DFT results

## CaPdIn5 (space group P4/mmm)
GGA-PBEsol results
total magnetic moment per atom: 0.0 μB per atom

## Ti7Bi (space group Cmmm)
r²SCAN+rVV10 results
total magnetic moment per atom: 0.0 μB per atom

## monoclinic Ga<sub>2</sub>ZrCl<sub>6</sub> (space group #14)
r²SCAN+rVV10 results
total magnetic moment per atom: 0.0 μB per atom

## columbite-type MgV2O6 (space group Pbcn)
r2SCAN meta-GGA results
total magnetic moment per atom: 0.0 μB per atom

## monoclinic Ag<sub>40</sub>Sb<sub>7</sub>BS<sub>32</sub> (space group #8)
r²SCANh results
total magnetic moment per atom: 0.0 μB per atom

## tetragonal BaPdSb<sub>2</sub> (space group #129)
r²SCAN+rVV10 results
total magnetic moment per atom: 0.0 μB per atom

## orthorhombic potassium cuprate(III) (KCuO<sub>2</sub>) (space group #63)
HSE06 hybrid DFT results
total magnetic moment per atom: 0.0 μB per atom

## cubic Ta<sub>4</sub>Mo<sub>3</sub>Ir (space group #229)
r2SCAN meta-GGA results
total magnetic moment per atom: 0.0 μB per atom